Computed values

MnRh5Co2 (I4/mmm) was studied in r2SCAN (remark: doubtful), where its formation energy equals -0.08 eV per atom.
Within mBEEF, AuAlSe₂ (I4̄2d) is found to have a formation energy of -0.54 eV per atom.
CsHg (Pm3̄m) was studied in optB88-vdW, where its formation energy equals -0.26 eV per atom.
Within rVV10, C₂H₅F₆N₂As (P2₁/c) is found to have a formation energy of -1.13 eV per atom.
Within LDA, Cs₂CuAuCl₂Br₄ (I4/mmm) (remark: doubtful: it includes the strain energy of another functional's geometry) is found to have a formation energy of -1.20 eV per atom.
Ta₂W₂Co (I4/mmm) was studied in r2SCAN (remark: not the ground state), where its formation energy equals -0.10 eV per atom.
Within HSE06, Zn₄SnGeO₈ (C2/m) is found to have a formation energy of -1.63 eV per atom.
NbFe₂B₄ (Immm) was studied in BEEF-vdW (remark: doubtful: it includes the strain energy of another functional's geometry), where its formation energy equals -0.50 eV per atom.
Within PBEsol, ZnNi₅ (R32) is found to have a formation energy of -0.06 eV per atom.
Within PET-OMAD-S (machine-learned potential), La₂AgHg (Fm3̄m) is found to have a formation energy of -0.50 eV per atom.
Within HSE06, YLuH₂O₂S₂ (Pm) is found to have a formation energy of -2.20 eV per atom.
CdGa₄P₄Se (Cm) was studied in SCAN+rVV10 (remark: doubtful: it includes the strain energy of another functional's geometry), where its formation energy equals -0.45 eV per atom.
La2Y3ScSe9 (P3m1) was studied in PBEsol, where its formation energy equals -1.76 eV per atom.
CeNi₂P₂ (I4/mmm) was studied in RPA@r²SCAN (remark: doubtful: it includes the strain energy of another functional's geometry), where its formation energy equals -1.05 eV per atom.
Within MACE-MPA-0 (machine-learned potential), SnO (Pmn21) (remark: doubtful: it includes the strain energy of another functional's geometry) is found to have a formation energy of -1.33 eV per atom. When SnO (P4/nmm) is measured, the formation enthalpy is -285.8 kJ/mol, or -1.481 eV/atom (298 K).
Within N12, MnSb₂O₆ (P3̄1m) is found to have a formation energy of -1.40 eV per atom.